Computed values

HSE06-D3(BJ)//r²SCAN+rVV10 predicts that the reaction O-H* + SiH3(NiPr2) → O-SiH3* + HNiPr2 (first ligand exchange) on hydroxylated wurtzite ZnO(0001), with 5.6 bridging OH per nm² (1.08 nm² cell) (remark: r2SCAN+rVV10 missed its lab check on barriers; a barrierless path may exist; other bonds change too; the polar slab has an unscreened field) has an activation barrier (from the adsorbed state) of 0.32 eV and an overall barrier (largest rise from any state to a later one, desorption included) of 1.44 eV.
B2GP-PLYP-D3(BJ)//ωB97X-D3(BJ) predicts that gaseous WCl5(OH2) (name: aquapentachlorotungsten) (remark: not checked against measurements) has a vertical ionization energy of 8.15 eV, a vertical electron affinity of 2.91 eV, an adiabatic electron affinity of 3.21 eV and an anion vertical detachment energy of 3.47 eV.
rev-vdW-DF2//r²SCAN+rVV10 gives the reaction FC6H4NH2 → C6H5FN* + H* (by N-H scission) on clean Ru(0001) (lateral cell area: 1.01 nm²) (remark: not checked against measurements) a reaction energy (from the separated reactants to the adsorbed products, with the surface annealed) of -2.83 eV.
r²SCAN+rVV10 predicts that Pca2_1 ZrO2:(La,Ga) with 3.12% La and 3.12% Ga on the cation sublattice and 1.56% charge-compensating V_O on the O sublattice (σ = 0, Zr30LaGaO63 SQS (one configuration), lowest path found for P reversal of 32 f.u., no constraint on the path) has a volume per cation site (at the transition state) of 34.28 Å³ and a calculated band gap (at the transition state) of 4.05 eV.
r²SCAN+rVV10//rev-vdW-DF2 predicts that HN(CH3)2 adsorbed on Si-terminated IrSi(011) (axes b < a < c) (remark: the same calculation in rev-vdW-DF2 missed its lab check) has an adsorption energy (negative if bound) of -1.98 eV and a formation energy (against CH4(g), NH3(g) and H2(g)) of 0.13 eV.
optB88-vdW//rev-vdW-DF2 gives the bond scission of adsorbed SiBr3 that gives SiBr2* and Br* on molybdenum (111) (remark: the same calculation in rev-vdW-DF2 missed its lab check) an activation barrier from the adsorbed reactant of 0.11 eV.
transition-state theory on optB88-vdW//r²SCAN+rVV10 predicts that the reaction WCl5 → WCl4* + Cl* at a full inhibitor layer of bis(dimethylamino)dimethylsilane (bound by SiMe2(NMe2)2 → SiC4H12N* + C2H6N*; 1.3 per nm²), less one molecule per cell, on bare W(110) (1.48 nm² cell, gas at 10 Pa) (remark: not checked against measurements; from a constrained structure, not a true saddle; other bonds change too; with estimated vibrations) has a log10 of the reverse rate constant in s⁻¹ (400 °C) of 5.4.
GGA-PBEsol predicts that monoclinic (P21/c) HfO2 with Er on 6.25% of the cation sites and compensating vacancies on 1.56% of the O sites (stress-free, one quasi-random Hf30Er2O63 cell) has a mean static permittivity (at fixed strain) of 17.9, a lowest principal static permittivity (at fixed strain) of 15.1, a middle principal static permittivity (at fixed strain) of 18.4 and a highest principal static permittivity (at fixed strain) of 20.2.
transition-state theory on rev-vdW-DF2//r²SCAN+rVV10 gives the reaction [C2F3O2]* + Ru(EtCp)2 → EtCp* + [C2F3O2]Ru(EtCp)* (Ru(EtCp)2 = bis(ethylcyclopentadienyl)ruthenium) at a full inhibitor layer of CF3COOH (bound by CF3COOH → C2O2F3* + ½ H2; 5.6 per nm²) on bare TiN(100) slab (cell footprint 1.78 nm², gas pressure set to 10 Pa) (remark: not checked against measurements; from a constrained structure, not a true saddle; the final products' energy is unknown; with estimated vibrations) a log10 of the net rate per site in s⁻¹, ignoring competing reactions (150 °C) of -89.7, a log10 of the net rate per site in s⁻¹, ignoring competing reactions (250 °C) of -72.8 and a log10 of the net rate per site in s⁻¹, ignoring competing reactions (350 °C) of -61.2.
LDA on r²SCAN+rVV10 geometries gives a free-standing (-101) film of 8 cation layers cut from monoclinic (P21/c) Hf0.5Zr0.5O2 (Hf and Zr in alternate planes, with 3 × (O replaced by 2 F) on each face per 35 Å² cell) (remark: not checked against measurements) a surface energy (mean of both faces, relative to the crystal and free HF and H2O at 0 K) of -0.98 J/m², an energy relative to the bulk monoclinic (P21/c) phase and free HF and H2O at 0 K of -267.1 meV per cation, an energy change from the bare film (per O replaced by 2 F, taking up HF and giving off H2O, negative if favorable) of -1.863 eV and a magnitude of the difference between its faces' vacuum levels of 0.00 eV.
HSE06-D3(BJ)//r²SCAN+rVV10 predicts that the reaction NH3(g) + CH3* → NH2* + CH4(g) (exchange with a surface group; the molecule's H atom bonds to the surface group's C atom, and the rest of the molecule stays on the surface) at a surface Ga atom on otherwise bare GaN(11-20) (H* on an N next to the site, 1.14 nm² cell) (remark: not checked against measurements; the products lie above the transition state; the saddle covers only part of the step) has an activation barrier (from the adsorbed state) of 1.87 eV, a transition-state energy (relative to the separated reactants) of 0.09 eV and an overall barrier (largest rise from any state to a later one, desorption included) of 2.09 eV.
r²SCAN ΔSCF on HSE06 geometries gives a Y atom (bonded to 6 O at 2.17 to 2.42 Å; 5.1 Å into the amorphous Y2O3 from the interface) in a stack of amorphous Y2O3 on amorphous SiO2 (remark: atoms' shifts narrowly missed their lab check; one small model of the interface) a core-level Y 3d binding-energy shift (relative to the mean line inside the amorphous Y2O3) of 0.03 eV.
PBEsol on r²SCAN geometries gives Al_i in amorphous HfO2 (Fermi level at the middle of the band gap) (remark: not checked against measurements; a learned potential made the glass) a most stable charge state of 3 e.
optB88-vdW//rev-vdW-DF2 predicts that SiI3N(CH3)2(ads) → SiI2N(CH3)2(ads) + I(ads) on Si-terminated TaSi2(10-12) (remark: not checked against measurements; the surface itself rearranges) has a reaction energy (each species adsorbed separately) of -1.73 eV.
HSE06 ΔSCF on r²SCAN+rVV10 geometries predicts that an O atom (in ClMoO2; bonded to Mo, and to Al of the surface) of reacted MoO2Cl2 (split into ClMoO2 (on Al and N) and Cl (on Al)) on clean (10-10) surface of AlN (surface concentration Γ = 1.08 nm⁻²) (remark: not checked against measurements; other products may be lower) has a core-level O 1s binding-energy shift (relative to O bonded to Mo in gaseous MoO2Cl2) of -3.29 eV.
ωB97M-V//ωB97X-D3(BJ) gives the Cl-loss channel forming CF2I⁻ in DEA to gaseous CF2ClI (remark: not checked against measurements) a thermochemical threshold energy at 0 K of 0.88 eV.
transition-state theory on rev-vdW-DF2//r²SCAN+rVV10 gives the reaction O-H* + Hf(OtBu)4 → O-Hf(OtBu)3* + tBuOH (Hf(OtBu)4 = tetrakis(tert-butoxo)hafnium) at a full inhibitor layer of bis(dimethylamino)dimethylsilane (bound by SiMe2(NMe2)2 + H* → SiC4H12N* + C2H7N; 1.7 per nm²) on OH-terminated amorphous HfO2 (6.7 OH nm⁻²) (cell footprint 1.19 nm², gas pressure set to 10 Pa) (remark: not checked against measurements; a higher saddle may lie on the way; a surface atom is drawn up, over an unknown barrier; an unconfirmed saddle; crowded by its periodic images; one patch of a glass that a learned potential made; with estimated vibrations) a Arrhenius activation energy of the reaction from the adsorbed state (250 °C) of 1.64 eV and a log10 of the rate constant of the reaction from the adsorbed state in s⁻¹ (250 °C) of -3.0.
r²SCAN-D4/SMD//B3LYP-D4 predicts that the aqueous cleavage of the Si-N bond of Si(NHSiH3)(OSiH3)(OH)-NHSiH3 (a cluster model of silicon oxynitride) by HF2⁻ (3 further explicit waters, etchant at 1 mol/L, associative path) (remark: this method missed its lab check; ωB97M-V's Si-N barriers are far below those from measured etch rates) has a Gibbs energy barrier at 25 °C (largest rise from the reactants or any minimum reached first) of 42.0 kJ/mol and a log10 of the Eyring rate per bond in s⁻¹ (25 °C, 1 mol/L of etchant) of 5.4.
HISS predicts that oxygen vacancy near the a-Al2O3/a-InGaZn4O7 interface (at a depth of 3.9 Å in amorphous Al2O3 from interface 2, 4-fold coordinated by Al) (remark: one site in one model; a nearby site is lower; a lower state of another sort isn't counted; a lower structure may be missing; the same calculation in HSE06 missed its lab check) has an effective correlation energy U (charge +1) of -0.63 eV.
r²SCAN+rVV10//rev-vdW-DF2 predicts that scission of surface-bound SiHCH3 into surface-bound CH3 and SiH on the Ni/Si termination of NiSi(111) (remark: the same calculation in rev-vdW-DF2 missed its lab check) has an activation barrier from the adsorbed reactant of 0.87 eV.
GGA-PBEsol gives S substituting for Si at the coincidence interface of B20 CoSi(001) with Ta-terminated WC-type TaN(0001) (one impurity atom per 1.54 nm², near-coincidence match of 8:21 surface cells, in-plane rotation 0°, misfit accommodated by straining TaN -0.5% and -1.5%) (remark: not checked against measurements; an idealized interface, with no sites tried inside the TaN; the interface was relaxed in a higher electronic state) a segregation energy from a substitutional site in bulk CoSi (negative if bound) (most stable site) of -1.77 eV.
LAK on r²SCAN geometries gives an In atom (bonded to 6 O; 3.42 Å from the defect) at an O vacancy (charge 0; the missing O was bonded to 1 In, 1 Ga and 1 Zn; nearest metals Ga at 1.5 Å, Zn at 1.8 Å, In at 1.8 Å, In at 3.4 Å and Zn at 3.4 Å) in melt-quenched amorphous InGaZnO4 (quench rate 3 K/ps) (remark: such values missed their lab check, which had only other elements; a learned potential made the glass) a quadrupole coupling C_Q of ¹¹⁵In of 341 MHz.
ωB97M-V without VV10//ωB97X-D3(BJ) predicts that gaseous MoCpCl2 (name: dichloro(cyclopentadienyl)molybdenum) has a dipole moment of 6.35 D.
a mean-field microkinetic model on rev-vdW-DF2 (worse than guessing on published processes) predicts that thermal ALD of Al3Sc on Al/Sc-terminated Al3Sc(111) from Sc(Me-amd)Cp2, then AlH3(N(CH3)3) (doses: 10 Pa for 2 s then 100 Pa for 10 s, with 5 s purges, Me-amd: N,N'-dimethylacetamidinate) (remark: this model missed its lab check; the model has no sink for the precursor's carbon, so any that stays limits growth; saturation is unsure, as dense layers rebuild the surface; the cycles deposit an excess of the co-reactant's metal, with solid AlN favoured; the co-reactant alone keeps depositing its own metal) has a net Al growth per cycle (100 °C) of 230000 atoms/nm², a net Sc growth per cycle (100 °C) of 0.00 atoms/nm², a net Al growth per cycle (200 °C) of 7.9e+06 atoms/nm² and a net Sc growth per cycle (200 °C) of 0.00 atoms/nm².